thermal ALD of Ru on Ru(10-15) using Ru(acac)3 and H2O, doses: 10 Pa for 2 s then 100 Pa for 10 s, with 5 s purges, acac: acetylacetonate by a mean-field microkinetic model on rev-vdW-DF2 (worse than guessing on published processes) (remark: this model missed its lab check; every site acts as a step edge in the model; the precursor already loosens a ligand as it lands; the model has no sink for the precursor's carbon, so any that stays limits growth; self-limited growth) -> net growth per cycle of ruthenium at a deposition temperature of 200 °C 0.93 atoms/nm², net growth per cycle of ruthenium at a deposition temperature of 300 °C 2.8 atoms/nm², net growth per cycle of ruthenium at a deposition temperature of 400 °C 2.8 atoms/nm²